{"formula": "Cu", "sg": "Fm-3m, No. 225", "xc": "LDA", "density of states within about 0.2 eV of the Fermi level [states/eV per atom]": 0.286, "mean Fermi velocity [10⁵ m/s]": 11.21, "Drude plasma energy (mean over directions) [eV]": 9.319, "resistivity times mean free path, ρλ (mean over directions) [10⁻¹⁶ Ω m²]": 6.384, "experiment": "plasma energy 9 eV (approximate, Drude plasma energy)"}
{"formula": "LiPt3", "sg": "Pm-3m, No. 221", "case": "in the unit cell of LiAu3", "xc": "SCAN", "density of states within about 0.2 eV of the Fermi level [states/eV per atom]": 0.626, "mean Fermi velocity [10⁵ m/s]": 5.065}
{"formula": "Hg2S", "sg": "Pn-3m, No. 224", "xc": "SCAN", "remark": "doubtful", "density of states within about 0.2 eV of the Fermi level [states/eV per atom]": 0.693}
{"formula": "half-Heusler MgNiBi", "sg": "F-43m, No. 216", "xc": "GGA-PBEsol", "density of states within about 0.2 eV of the Fermi level [states/eV per atom]": 0.481, "mean Fermi velocity [10⁵ m/s]": 6.793, "shear modulus (Hill average) [GPa]": 39.14, "Young's modulus (Hill average) [GPa]": 100.3, "elastic constant C11 [GPa]": 133.6, "elastic constant C12 [GPa]": 47.94}